Relaxed structures from a DFT study of CoCp(CO)2 adsorbed on hydroxylated β-Ga2O3(010), with 5.8 terminal OH and 5.8 bridging OH per nm²

They can include metastable forms and reference structures, such as a clean host or a free molecule. Learned potentials proposed many of the starting structures, and made any amorphous part.

A slab (C7CoGa48H37O90), relaxed in r2SCAN+rVV10 with the first 64 atoms held:
183
Lattice="11.595 0 0 -2.9132 11.8541 0 0 0 33" pbc="T T F"
H 0.086 2.013 5
H 5.877 2.017 5.003
H 3.481 5.823 5.08
H 9.279 5.826 5.08
H 0.776 6.104 5.14
H 6.575 6.106 5.142
H 3.143 9.469 5.338
H 8.938 9.467 5.337
O 2.661 6.245 5.365
O 8.458 6.245 5.366
O -0.102 5.953 5.536
O 5.697 5.956 5.538
O 2.764 10.25 5.752
O 8.56 10.249 5.751
O -0.211 1.915 5.909
O 5.583 1.913 5.912
H -0.789 7.461 6.334
H 5.008 7.463 6.335
H 4.661 0.448 6.402
H 10.461 0.448 6.402
H -1.98 11.414 6.382
H 3.818 11.414 6.382
H 4.384 3.201 6.571
H 10.173 3.206 6.567
Ga 0.117 4.928 7.009
Ga 5.914 4.929 7.009
Ga 2.827 6.977 6.999
Ga 8.624 6.977 7
O 1.466 0.061 7.066
O 7.263 0.061 7.067
O -1.32 7.886 7.054
O 4.476 7.888 7.054
O 1.3 11.826 7.138
O 7.098 11.827 7.137
O 1.547 3.789 7.156
O 7.344 3.789 7.156
O 4.306 3.982 7.152
O 10.102 3.982 7.155
O 1.374 8.075 7.207
O 7.172 8.075 7.207
Ga 1.709 9.922 7.244
Ga 7.506 9.922 7.244
Ga 1.116 1.959 7.26
Ga 6.912 1.959 7.261
Ga 2.921 4.041 8.534
Ga 8.717 4.042 8.535
Ga 4.236 1.048 8.644
Ga 10.034 1.049 8.644
O 2.686 2.036 8.598
O 8.483 2.036 8.598
O 0.06 5.902 8.586
O 5.857 5.903 8.587
O 2.857 5.961 8.554
O 8.654 5.961 8.554
Ga -0.029 7.827 8.558
Ga 5.768 7.827 8.558
O 0.17 9.835 8.603
O 5.967 9.835 8.604
Ga -1.381 10.825 8.586
Ga 4.416 10.825 8.587
O 2.834 9.941 8.747
O 8.632 9.941 8.747
O 0.025 1.931 8.768
O 5.823 1.93 8.769
O 9.949 3.975 10.046
O -1.292 7.881 10.036
O 4.504 7.881 10.04
O 1.541 3.849 10.138
O 7.337 3.846 10.129
O 4.147 3.982 10.053
Ga -0.036 4.838 10.072
Ga 5.761 4.839 10.07
Ga 2.897 7.001 10.073
Ga 8.695 7.006 10.067
O 1.33 8.013 10.138
O 7.128 8.016 10.14
O 4.273 0.048 10.188
O 10.074 0.05 10.189
Ga 1.328 1.871 10.222
Ga 7.126 1.868 10.219
Ga 1.55 9.992 10.212
Ga 7.346 9.995 10.213
O -1.401 11.815 10.159
O 4.394 11.813 10.157
Ga 2.982 4.047 11.573
Ga 8.779 4.037 11.558
O 0.047 5.899 11.576
O 5.841 5.903 11.573
O 2.814 5.966 11.597
O 8.606 5.952 11.575
Ga -0.125 7.816 11.56
Ga 5.67 7.822 11.564
O 0.091 9.799 11.649
O 5.89 9.803 11.645
Ga 4.349 1.065 11.731
Ga 10.152 1.068 11.732
O 0.175 1.924 11.749
O 5.964 1.923 11.739
O 2.772 2.064 11.664
O 8.572 2.057 11.654
O 2.707 9.933 11.744
O 8.505 9.95 11.749
Ga -1.475 10.816 11.716
Ga 4.318 10.809 11.711
O 4.268 4.012 13.021
O 10.085 4.006 13.001
O -1.428 7.847 12.993
O 4.389 7.857 13.026
Ga 0.072 4.9 13.104
Ga 5.864 4.88 13.086
Ga 8.591 6.942 13.118
Ga 2.804 6.972 13.136
O 4.261 0.024 13.246
O 1.629 3.921 13.196
O 7.423 3.9 13.157
O 1.237 7.94 13.164
O 7.051 7.952 13.16
Ga 1.439 9.95 13.229
Ga 7.247 9.97 13.232
O 10.07 0.042 13.257
Ga 1.414 1.9 13.263
Ga 7.201 1.894 13.254
O -1.433 11.827 13.271
O 4.359 11.827 13.259
Ga 8.992 3.989 14.51
Ga -0.344 7.848 14.523
Ga 5.533 7.851 14.519
O 5.821 1.965 14.643
O 2.787 2.155 14.632
O 8.571 2.158 14.627
Ga 3.185 3.998 14.554
O 5.895 5.949 14.596
O 8.623 5.872 14.648
O 0.073 5.966 14.636
O 0.036 9.683 14.593
O 5.849 9.706 14.571
O 0.031 1.966 14.656
O 2.867 5.916 14.682
O 2.732 9.901 14.735
Ga 4.215 1.022 14.809
Ga 10.008 1.039 14.822
O 8.534 9.915 14.771
Ga -1.396 10.809 14.819
Ga 4.394 10.794 14.798
H 5.729 2.765 15.198
H 0.029 2.715 15.277
H -0.398 5.467 15.349
H 5.461 5.466 15.338
H 9.145 6.41 15.327
H 3.389 6.401 15.37
H 2.207 10.358 15.441
H 7.997 10.38 15.464
O 4.56 4.044 15.856
O 10.282 4.046 15.882
O -1.554 7.607 15.927
H 9.443 8.362 15.994
O 4.548 7.575 16.063
O 1.532 11.831 16.268
O 7.316 11.843 16.277
H 4.313 8.393 16.512
O -1.212 11.51 16.467
O 4.559 11.485 16.451
H 2.056 8.397 16.562
H 0.904 0.121 16.75
H 6.656 0.058 16.741
H 0.657 11.679 16.67
H 6.438 11.678 16.669
H 4.255 3.919 16.759
H 9.928 4.09 16.775
O 1.741 4.177 16.848
C 1.378 5.111 17.435
C 1.803 8.2 17.593
H -0.213 9.097 17.814
Co 0.833 6.479 18.288
H 3.577 7.028 18.304
C 0.621 8.57 18.251
C -0.75 5.851 18.465
C 2.615 7.462 18.53
O 9.785 5.412 18.58
C 0.695 8.069 19.6
C 1.944 7.423 19.782
H -0.078 8.173 20.345
H 2.297 6.953 20.685

A slab (C7CoGa48H37O90), relaxed in r2SCAN+rVV10 with the first 64 atoms held:
183
Lattice="11.595 0 0 -2.9132 11.8541 0 0 0 33" pbc="T T F"
H 0.086 2.013 5
H 5.877 2.017 5.003
H 3.481 5.823 5.08
H 9.279 5.826 5.08
H 0.776 6.104 5.14
H 6.575 6.106 5.142
H 3.143 9.469 5.338
H 8.938 9.467 5.337
O 2.661 6.245 5.365
O 8.458 6.245 5.366
O -0.102 5.953 5.536
O 5.697 5.956 5.538
O 2.764 10.25 5.752
O 8.56 10.249 5.751
O -0.211 1.915 5.909
O 5.583 1.913 5.912
H -0.789 7.461 6.334
H 5.008 7.463 6.335
H 4.661 0.448 6.402
H 10.461 0.448 6.402
H -1.98 11.414 6.382
H 3.818 11.414 6.382
H 4.384 3.201 6.571
H 10.173 3.206 6.567
Ga 0.117 4.928 7.009
Ga 5.914 4.929 7.009
Ga 2.827 6.977 6.999
Ga 8.624 6.977 7
O 1.466 0.061 7.066
O 7.263 0.061 7.067
O -1.32 7.886 7.054
O 4.476 7.888 7.054
O 1.3 11.826 7.138
O 7.098 11.827 7.137
O 1.547 3.789 7.156
O 7.344 3.789 7.156
O 4.306 3.982 7.152
O 10.102 3.982 7.155
O 1.374 8.075 7.207
O 7.172 8.075 7.207
Ga 1.709 9.922 7.244
Ga 7.506 9.922 7.244
Ga 1.116 1.959 7.26
Ga 6.912 1.959 7.261
Ga 2.921 4.041 8.534
Ga 8.717 4.042 8.535
Ga 4.236 1.048 8.644
Ga 10.034 1.049 8.644
O 2.686 2.036 8.598
O 8.483 2.036 8.598
O 0.06 5.902 8.586
O 5.857 5.903 8.587
O 2.857 5.961 8.554
O 8.654 5.961 8.554
Ga -0.029 7.827 8.558
Ga 5.768 7.827 8.558
O 0.17 9.835 8.603
O 5.967 9.835 8.604
Ga -1.381 10.825 8.586
Ga 4.416 10.825 8.587
O 2.834 9.941 8.747
O 8.632 9.941 8.747
O 0.025 1.931 8.768
O 5.823 1.93 8.769
O 9.949 3.976 10.046
O -1.292 7.88 10.037
O 4.504 7.881 10.04
O 1.542 3.849 10.139
O 7.337 3.846 10.13
O 4.148 3.982 10.053
Ga -0.036 4.839 10.072
Ga 5.762 4.839 10.07
Ga 2.898 7.001 10.073
Ga 8.696 7.005 10.068
O 1.33 8.012 10.138
O 7.129 8.016 10.14
O 4.274 0.047 10.188
O 10.075 0.05 10.189
Ga 1.329 1.871 10.222
Ga 7.126 1.868 10.219
Ga 1.55 9.992 10.212
Ga 7.347 9.995 10.213
O -1.401 11.815 10.159
O 4.394 11.813 10.157
Ga 2.983 4.046 11.573
Ga 8.78 4.037 11.558
O 0.047 5.899 11.577
O 5.842 5.902 11.572
O 2.815 5.965 11.596
O 8.607 5.952 11.577
Ga -0.124 7.816 11.561
Ga 5.671 7.822 11.563
O 0.092 9.798 11.649
O 5.891 9.802 11.645
Ga 4.35 1.064 11.731
Ga 10.153 1.067 11.733
O 0.176 1.923 11.749
O 5.965 1.923 11.74
O 2.773 2.063 11.663
O 8.573 2.057 11.654
O 2.709 9.932 11.744
O 8.506 9.949 11.749
Ga -1.474 10.815 11.716
Ga 4.319 10.809 11.711
O 4.269 4.013 13.021
O 10.085 4.006 13.001
O -1.426 7.846 12.996
O 4.39 7.856 13.025
Ga 0.074 4.898 13.105
Ga 5.865 4.88 13.086
Ga 8.592 6.942 13.12
Ga 2.805 6.97 13.136
O 4.264 0.022 13.246
O 1.63 3.92 13.195
O 7.424 3.901 13.159
O 1.239 7.939 13.165
O 7.052 7.952 13.16
Ga 1.441 9.949 13.23
Ga 7.249 9.97 13.233
O 10.072 0.042 13.257
Ga 1.416 1.898 13.263
Ga 7.203 1.893 13.254
O -1.431 11.826 13.271
O 4.36 11.826 13.259
Ga 8.993 3.989 14.511
Ga -0.339 7.847 14.525
Ga 5.534 7.851 14.518
O 5.823 1.963 14.645
O 2.79 2.153 14.629
O 8.573 2.158 14.626
Ga 3.184 3.997 14.555
O 5.898 5.949 14.597
O 0.077 5.964 14.637
O 0.039 9.683 14.595
O 5.85 9.706 14.571
O 0.033 1.965 14.656
O 2.868 5.914 14.682
O 8.628 5.875 14.651
O 2.735 9.898 14.738
Ga 4.218 1.02 14.808
Ga 10.01 1.038 14.823
O 8.537 9.912 14.771
Ga -1.395 10.808 14.819
Ga 4.395 10.794 14.799
H 5.729 2.766 15.196
H 0.035 2.712 15.279
H 5.463 5.466 15.338
H 9.152 6.41 15.33
H -0.395 5.467 15.351
H 3.392 6.402 15.367
H 2.209 10.353 15.445
H 7.999 10.376 15.465
O 4.562 4.043 15.856
O 10.279 4.044 15.885
O -1.534 7.601 15.94
H 9.471 8.36 16.027
O 4.543 7.574 16.058
O 1.53 11.833 16.27
O 7.318 11.843 16.277
H 4.29 8.392 16.496
O -1.212 11.512 16.466
O 4.561 11.486 16.451
H 2.022 8.381 16.596
H 0.905 0.124 16.747
H 6.661 0.064 16.74
H 0.653 11.682 16.668
H 6.441 11.678 16.669
H 4.261 3.906 16.757
O 1.732 4.133 16.81
H 9.922 4.082 16.777
C 1.382 5.057 17.421
C 1.806 8.151 17.629
H -0.202 9.036 17.947
H 3.603 6.961 18.24
Co 0.859 6.412 18.307
C 0.648 8.5 18.339
C -0.73 5.8 18.488
C 2.65 7.386 18.513
O 9.801 5.374 18.603
C 0.771 7.961 19.671
C 2.024 7.311 19.789
H 0.026 8.044 20.447
H 2.411 6.815 20.663

A slab (C7CoGa48H37O90), relaxed in r2SCAN+rVV10 with the first 64 atoms held:
183
Lattice="11.595 0 0 -2.9132 11.8541 0 0 0 33" pbc="T T F"
H 0.086 2.013 5
H 5.877 2.017 5.003
H 3.481 5.823 5.08
H 9.279 5.826 5.08
H 0.776 6.104 5.14
H 6.575 6.106 5.142
H 3.143 9.469 5.338
H 8.938 9.467 5.337
O 2.661 6.245 5.365
O 8.458 6.245 5.366
O -0.102 5.953 5.536
O 5.697 5.956 5.538
O 2.764 10.25 5.752
O 8.56 10.249 5.751
O -0.211 1.915 5.909
O 5.583 1.913 5.912
H -0.789 7.461 6.334
H 5.008 7.463 6.335
H 4.661 0.448 6.402
H 10.461 0.448 6.402
H -1.98 11.414 6.382
H 3.818 11.414 6.382
H 4.384 3.201 6.571
H 10.173 3.206 6.567
Ga 0.117 4.928 7.009
Ga 5.914 4.929 7.009
Ga 2.827 6.977 6.999
Ga 8.624 6.977 7
O 1.466 0.061 7.066
O 7.263 0.061 7.067
O -1.32 7.886 7.054
O 4.476 7.888 7.054
O 1.3 11.826 7.138
O 7.098 11.827 7.137
O 1.547 3.789 7.156
O 7.344 3.789 7.156
O 4.306 3.982 7.152
O 10.102 3.982 7.155
O 1.374 8.075 7.207
O 7.172 8.075 7.207
Ga 1.709 9.922 7.244
Ga 7.506 9.922 7.244
Ga 1.116 1.959 7.26
Ga 6.912 1.959 7.261
Ga 2.921 4.041 8.534
Ga 8.717 4.042 8.535
Ga 4.236 1.048 8.644
Ga 10.034 1.049 8.644
O 2.686 2.036 8.598
O 8.483 2.036 8.598
O 0.06 5.902 8.586
O 5.857 5.903 8.587
O 2.857 5.961 8.554
O 8.654 5.961 8.554
Ga -0.029 7.827 8.558
Ga 5.768 7.827 8.558
O 0.17 9.835 8.603
O 5.967 9.835 8.604
Ga -1.381 10.825 8.586
Ga 4.416 10.825 8.587
O 2.834 9.941 8.747
O 8.632 9.941 8.747
O 0.025 1.931 8.768
O 5.823 1.93 8.769
O 4.15 3.978 10.044
O 9.948 3.979 10.047
O -1.294 7.878 10.04
O 4.504 7.881 10.04
O 1.541 3.848 10.132
O 7.339 3.846 10.134
Ga -0.035 4.839 10.068
Ga 5.762 4.837 10.068
Ga 2.897 7.003 10.074
Ga 8.693 7.001 10.074
O 1.329 8.014 10.14
O 7.128 8.015 10.139
O 4.275 0.047 10.187
O 10.073 0.048 10.188
Ga 1.329 1.868 10.219
Ga 7.128 1.867 10.222
Ga 1.55 9.992 10.214
Ga 7.348 9.993 10.212
O -1.401 11.813 10.158
O 4.395 11.812 10.159
Ga 2.983 4.043 11.557
Ga 8.783 4.04 11.562
O 0.05 5.903 11.569
O 5.848 5.904 11.565
O 2.814 5.961 11.593
O 8.611 5.959 11.594
Ga -0.129 7.819 11.565
Ga 5.67 7.819 11.565
O 5.887 9.801 11.649
Ga 4.353 1.065 11.729
Ga 10.15 1.062 11.734
O 0.171 1.923 11.741
O 5.972 1.919 11.745
O 2.775 2.059 11.655
O 8.574 2.059 11.661
O 0.09 9.797 11.651
O 2.707 9.937 11.748
O 8.505 9.941 11.746
Ga -1.478 10.814 11.715
Ga 4.318 10.813 11.717
O 4.299 4.006 12.983
O 10.089 4.011 13.002
O -1.413 7.841 13.022
O 4.381 7.845 13.02
Ga 0.085 4.892 13.087
Ga 5.883 4.898 13.085
Ga 2.8 6.953 13.142
Ga 8.595 6.958 13.139
O 4.262 0.027 13.244
O 1.642 3.911 13.168
O 7.434 3.907 13.174
O 1.246 7.943 13.171
O 7.041 7.945 13.158
Ga 1.444 9.956 13.235
Ga 7.236 9.955 13.229
O 10.064 0.029 13.255
Ga 1.409 1.9 13.253
Ga 7.205 1.892 13.266
O -1.44 11.829 13.268
O 4.362 11.825 13.269
Ga 3.236 3.992 14.508
Ga 8.999 3.993 14.513
Ga -0.296 7.847 14.531
Ga 5.495 7.849 14.533
O 0.022 1.981 14.641
O 2.791 2.161 14.62
O 8.585 2.16 14.635
O 0.11 5.945 14.617
O 5.909 5.959 14.603
O 0.036 9.695 14.586
O 5.837 9.693 14.588
O 5.827 1.95 14.66
O 2.859 5.882 14.682
O 8.657 5.889 14.678
O 2.735 9.902 14.75
O 8.536 9.873 14.734
Ga 4.216 1.014 14.81
Ga 10.015 1.023 14.82
Ga -1.413 10.795 14.808
Ga 4.39 10.801 14.818
H -0.078 2.782 15.193
H 5.717 2.758 15.206
H -0.371 5.46 15.331
H 5.464 5.455 15.33
H 3.397 6.39 15.362
H 9.188 6.39 15.363
H 2.197 10.319 15.467
H 8.001 10.281 15.454
O 4.587 4.038 15.818
O 10.334 4.048 15.855
O -1.337 7.513 16.033
O 4.434 7.512 16.018
O 10.255 0 16.291
O 1.471 11.823 16.271
H -1.731 8.293 16.434
O -1.318 11.547 16.444
O 4.596 11.532 16.446
H 4.064 8.286 16.452
H 6.733 0.165 16.748
H 1.809 2.221 16.694
H 4.266 3.961 16.735
H 0.596 11.675 16.667
H 6.464 11.692 16.685
H -2.199 11.844 16.717
H 10.068 3.95 16.773
H 1.461 4.909 16.935
C 1.653 2.784 17.603
C 1.481 4.176 17.73
O 5.435 1.808 18.75
C 4.519 2.503 18.763
Co 3.179 3.58 18.798
C 1.631 2.218 18.927
H 1.763 1.17 19.147
C 1.359 4.473 19.134
C 4.177 4.94 19.128
O 4.846 5.845 19.358
H 1.239 5.46 19.553
C 1.409 3.255 19.867
H 1.334 3.15 20.937

A slab (C7CoGa48H37O90), relaxed in r2SCAN+rVV10 with the first 64 atoms held:
183
Lattice="11.595 0 0 -2.9132 11.8541 0 0 0 33" pbc="T T F"
H 0.086 2.013 5
H 5.877 2.017 5.003
H 3.481 5.823 5.08
H 9.279 5.826 5.08
H 0.776 6.104 5.14
H 6.575 6.106 5.142
H 3.143 9.469 5.338
H 8.938 9.467 5.337
O 2.661 6.245 5.365
O 8.458 6.245 5.366
O -0.102 5.953 5.536
O 5.697 5.956 5.538
O 2.764 10.25 5.752
O 8.56 10.249 5.751
O -0.211 1.915 5.909
O 5.583 1.913 5.912
H -0.789 7.461 6.334
H 5.008 7.463 6.335
H 4.661 0.448 6.402
H 10.461 0.448 6.402
H -1.98 11.414 6.382
H 3.818 11.414 6.382
H 4.384 3.201 6.571
H 10.173 3.206 6.567
Ga 0.117 4.928 7.009
Ga 5.914 4.929 7.009
Ga 2.827 6.977 6.999
Ga 8.624 6.977 7
O 1.466 0.061 7.066
O 7.263 0.061 7.067
O -1.32 7.886 7.054
O 4.476 7.888 7.054
O 1.3 11.826 7.138
O 7.098 11.827 7.137
O 1.547 3.789 7.156
O 7.344 3.789 7.156
O 4.306 3.982 7.152
O 10.102 3.982 7.155
O 1.374 8.075 7.207
O 7.172 8.075 7.207
Ga 1.709 9.922 7.244
Ga 7.506 9.922 7.244
Ga 1.116 1.959 7.26
Ga 6.912 1.959 7.261
Ga 2.921 4.041 8.534
Ga 8.717 4.042 8.535
Ga 4.236 1.048 8.644
Ga 10.034 1.049 8.644
O 2.686 2.036 8.598
O 8.483 2.036 8.598
O 0.06 5.902 8.586
O 5.857 5.903 8.587
O 2.857 5.961 8.554
O 8.654 5.961 8.554
Ga -0.029 7.827 8.558
Ga 5.768 7.827 8.558
O 0.17 9.835 8.603
O 5.967 9.835 8.604
Ga -1.381 10.825 8.586
Ga 4.416 10.825 8.587
O 2.834 9.941 8.747
O 8.632 9.941 8.747
O 0.025 1.931 8.768
O 5.823 1.93 8.769
O 9.946 3.981 10.05
O -1.292 7.881 10.039
O 4.507 7.876 10.044
O 1.543 3.849 10.137
O 7.338 3.851 10.133
O 4.151 3.982 10.052
Ga -0.034 4.838 10.069
Ga 5.762 4.847 10.08
Ga 2.897 7.001 10.072
Ga 8.697 7.002 10.073
O 1.329 8.012 10.136
O 7.128 8.01 10.143
O 4.277 0.047 10.185
O 10.073 0.046 10.187
Ga 1.329 1.872 10.222
Ga 7.126 1.874 10.215
Ga 1.545 9.989 10.208
Ga 7.348 9.989 10.214
O -1.404 11.816 10.156
O 4.395 11.818 10.152
Ga 2.991 4.043 11.574
Ga 8.78 4.05 11.566
O 0.048 5.9 11.571
O 5.842 5.894 11.595
O 2.818 5.963 11.593
O 8.61 5.966 11.594
Ga -0.128 7.818 11.566
Ga 5.673 7.811 11.572
O 0.087 9.806 11.641
O 5.895 9.794 11.646
Ga 4.35 1.064 11.725
Ga 10.155 1.065 11.727
O 0.175 1.923 11.748
O 5.963 1.933 11.742
O 2.775 2.059 11.656
O 8.574 2.06 11.651
O 2.706 9.934 11.737
O 8.504 9.938 11.75
Ga -1.482 10.815 11.713
Ga 4.322 10.798 11.692
O 4.282 3.985 13.022
O 10.084 4.006 13.007
O -1.421 7.854 13.017
O 4.388 7.871 13.024
Ga 0.079 4.89 13.091
Ga 5.864 4.876 13.121
Ga 2.8 6.988 13.12
Ga 8.595 6.959 13.141
O 1.234 7.957 13.143
O 4.276 0.031 13.244
O 10.073 0.031 13.247
Ga 7.222 1.898 13.222
O 1.631 3.901 13.187
O 7.435 3.91 13.166
O 7.038 7.945 13.186
Ga 1.433 9.957 13.218
Ga 7.239 9.958 13.237
O 4.382 11.822 13.227
Ga 1.426 1.895 13.263
O -1.43 11.827 13.264
Ga 3.185 4.01 14.549
Ga 9.003 3.999 14.53
Ga 5.496 7.844 14.545
Ga -0.308 7.852 14.53
O 2.821 2.154 14.624
O 8.588 2.155 14.617
O 2.828 5.926 14.635
O 5.86 5.93 14.646
O 0.096 5.963 14.601
O 0.042 9.696 14.584
O 5.835 9.709 14.602
O 0.049 1.949 14.669
O 5.897 1.949 14.714
O 8.643 5.891 14.678
O 2.738 9.879 14.734
O 8.537 9.906 14.747
Ga 4.247 1.03 14.808
Ga 10.025 1.028 14.805
Ga -1.4 10.806 14.812
Ga 4.378 10.8 14.767
H -0.035 2.744 15.232
H -0.345 5.466 15.331
H 5.327 5.463 15.346
H 3.323 6.386 15.362
H 9.165 6.401 15.366
H 2.191 10.302 15.44
H 6.443 1.609 15.451
H 8.003 10.307 15.471
O 10.363 4.037 15.845
H 6.835 3.769 16.046
O 4.233 4.321 16.029
O -1.37 7.526 16.017
O 4.478 7.557 16.061
O 10.179 0.011 16.292
O 1.536 11.833 16.268
O 4.402 11.794 16.292
H -1.737 8.304 16.445
H 4.086 8.344 16.446
O -1.21 11.524 16.448
H 4.56 3.569 16.537
H 0.927 0.168 16.729
H 0.658 11.694 16.67
H 6.385 11.683 16.657
H 10.054 4.068 16.756
H 3.558 11.707 16.761
C 7.198 3.892 17.055
H 8.399 2.045 17.408
H 6.164 5.755 17.713
C 8.007 2.977 17.787
C 6.828 4.934 17.947
Co 6.182 3.126 18.702
C 5.909 1.455 18.992
C 8.198 3.502 19.116
O 5.749 0.335 19.193
C 4.583 3.555 19.171
C 7.471 4.701 19.213
O 3.515 3.83 19.491
H 8.766 3.029 19.901
H 7.377 5.323 20.088

A slab (C7CoGa48H37O90), relaxed in r2SCAN+rVV10 with the first 64 atoms held:
183
Lattice="11.595 0 0 -2.9132 11.8541 0 0 0 33" pbc="T T F"
H 0.086 2.013 5
H 5.877 2.017 5.003
H 3.481 5.823 5.08
H 9.279 5.826 5.08
H 0.776 6.104 5.14
H 6.575 6.106 5.142
H 3.143 9.469 5.338
H 8.938 9.467 5.337
O 2.661 6.245 5.365
O 8.458 6.245 5.366
O -0.102 5.953 5.536
O 5.697 5.956 5.538
O 2.764 10.25 5.752
O 8.56 10.249 5.751
O -0.211 1.915 5.909
O 5.583 1.913 5.912
H -0.789 7.461 6.334
H 5.008 7.463 6.335
H 4.661 0.448 6.402
H 10.461 0.448 6.402
H -1.98 11.414 6.382
H 3.818 11.414 6.382
H 4.384 3.201 6.571
H 10.173 3.206 6.567
Ga 0.117 4.928 7.009
Ga 5.914 4.929 7.009
Ga 2.827 6.977 6.999
Ga 8.624 6.977 7
O 1.466 0.061 7.066
O 7.263 0.061 7.067
O -1.32 7.886 7.054
O 4.476 7.888 7.054
O 1.3 11.826 7.138
O 7.098 11.827 7.137
O 1.547 3.789 7.156
O 7.344 3.789 7.156
O 4.306 3.982 7.152
O 10.102 3.982 7.155
O 1.374 8.075 7.207
O 7.172 8.075 7.207
Ga 1.709 9.922 7.244
Ga 7.506 9.922 7.244
Ga 1.116 1.959 7.26
Ga 6.912 1.959 7.261
Ga 2.921 4.041 8.534
Ga 8.717 4.042 8.535
Ga 4.236 1.048 8.644
Ga 10.034 1.049 8.644
O 2.686 2.036 8.598
O 8.483 2.036 8.598
O 0.06 5.902 8.586
O 5.857 5.903 8.587
O 2.857 5.961 8.554
O 8.654 5.961 8.554
Ga -0.029 7.827 8.558
Ga 5.768 7.827 8.558
O 0.17 9.835 8.603
O 5.967 9.835 8.604
Ga -1.381 10.825 8.586
Ga 4.416 10.825 8.587
O 2.834 9.941 8.747
O 8.632 9.941 8.747
O 0.025 1.931 8.768
O 5.823 1.93 8.769
O 9.949 3.975 10.046
O -1.292 7.881 10.036
O 4.504 7.881 10.04
O 1.541 3.849 10.138
O 7.337 3.846 10.129
O 4.147 3.982 10.053
Ga -0.036 4.839 10.072
Ga 5.761 4.839 10.07
Ga 2.897 7.001 10.073
Ga 8.695 7.006 10.067
O 1.33 8.013 10.138
O 7.128 8.016 10.141
O 4.273 0.048 10.188
O 10.074 0.05 10.189
Ga 1.328 1.871 10.222
Ga 7.126 1.868 10.219
Ga 1.549 9.993 10.212
Ga 7.346 9.995 10.213
O -1.401 11.815 10.159
O 4.394 11.813 10.157
Ga 2.982 4.047 11.573
Ga 8.779 4.037 11.558
O 0.047 5.9 11.576
O 5.841 5.903 11.573
O 2.814 5.966 11.597
O 8.606 5.952 11.575
Ga -0.125 7.817 11.56
Ga 5.67 7.822 11.564
O 0.09 9.8 11.649
O 5.89 9.803 11.645
Ga 4.348 1.065 11.731
Ga 10.152 1.068 11.732
O 0.175 1.924 11.749
O 5.964 1.924 11.739
O 2.772 2.064 11.664
O 8.572 2.057 11.654
O 2.707 9.933 11.744
O 8.505 9.95 11.749
Ga -1.476 10.817 11.716
Ga 4.318 10.81 11.711
O 4.268 4.013 13.021
O 10.085 4.007 13.001
O -1.428 7.847 12.992
O 4.389 7.857 13.026
Ga 0.072 4.901 13.105
Ga 5.864 4.88 13.086
Ga 8.591 6.942 13.118
Ga 2.804 6.973 13.136
O 4.26 0.025 13.246
O 1.628 3.922 13.196
O 7.423 3.9 13.157
O 1.237 7.941 13.164
O 7.051 7.952 13.16
Ga 1.438 9.951 13.229
Ga 7.247 9.97 13.232
O 10.07 0.042 13.257
Ga 1.414 1.901 13.264
Ga 7.201 1.894 13.254
O -1.433 11.828 13.271
O 4.359 11.828 13.259
Ga 8.993 3.989 14.511
Ga -0.345 7.849 14.523
Ga 5.533 7.851 14.519
O 5.821 1.965 14.644
O 2.786 2.157 14.633
O 8.571 2.159 14.627
Ga 3.184 3.999 14.554
O 5.894 5.949 14.596
O 8.623 5.872 14.647
O 0.073 5.967 14.636
O 0.036 9.684 14.593
O 5.849 9.706 14.571
O 0.031 1.967 14.657
O 2.867 5.917 14.682
O 2.732 9.903 14.735
Ga 4.215 1.023 14.809
Ga 10.008 1.039 14.823
O 8.534 9.915 14.771
Ga -1.397 10.81 14.819
Ga 4.394 10.795 14.798
H 5.73 2.765 15.199
H 0.027 2.716 15.277
H -0.399 5.467 15.349
H 5.46 5.465 15.338
H 9.143 6.41 15.327
H 3.388 6.402 15.37
H 2.207 10.361 15.44
H 7.996 10.382 15.464
O 4.559 4.045 15.856
O 10.283 4.046 15.882
O -1.56 7.61 15.924
H 9.435 8.365 15.984
O 4.547 7.575 16.063
O 1.532 11.831 16.267
O 7.316 11.843 16.277
H 2.066 8.407 16.548
H 4.315 8.393 16.514
O -1.212 11.51 16.467
O 4.559 11.485 16.451
H 6.657 0.06 16.74
H 0.658 11.68 16.671
H 6.438 11.677 16.668
H 0.904 0.119 16.751
H 4.253 3.925 16.759
H 9.931 4.094 16.775
O 1.745 4.195 16.861
C 1.378 5.132 17.44
C 1.804 8.219 17.579
H -0.213 9.122 17.776
C 0.618 8.598 18.224
Co 0.828 6.506 18.282
H 3.572 7.053 18.314
C -0.755 5.877 18.457
C 2.608 7.49 18.529
O 9.781 5.436 18.57
C 0.681 8.108 19.577
C 1.927 7.464 19.776
H -0.099 8.221 20.315
H 2.274 7.003 20.687
